First-principles data

With HSE, we obtain for Fe on Si's site in 3C-SiC (space group F-43m) (3C polytype, charge +2, spin 1, about Td symmetry, nucleus: Si with 4 C at 1.88 to 1.90 Å, 6.17 Å from the atom with the most spin, mean of 12 alike) (remark: may be spin-contaminated; the isotropic part lacks core polarization) an eigenvalue of A(²⁹Si) closest to zero of -0.92 MHz, a ²⁹Si principal hyperfine coupling constant (intermediate in magnitude) of -1.23 MHz and a largest-magnitude principal value of the ²⁹Si hyperfine tensor of -1.26 MHz. Calculations on Au on Si's site next to interstitial Mn in diamond cubic Si (space group Fd-3m) (charge -1, spin 5/2, about C3v symmetry, nucleus: Si with 4 Si at 2.32 to 2.36 Å, 4.82 Å from the atom with the most spin, mean of 3 alike) with HSE (remark: sensitive to the k-mesh; the isotropic part lacks core polarization) yield an eigenvalue of A(²⁹Si) closest to zero of -8.49 MHz, a ²⁹Si principal hyperfine coupling constant (intermediate in magnitude) of -8.58 MHz and a largest-magnitude principal value of the ²⁹Si hyperfine tensor of -11.5 MHz.